DFT results

BaMgHgAs2 (P3m1) by r2SCAN+rVV10 -> magnetic moment 0.00 μB/atom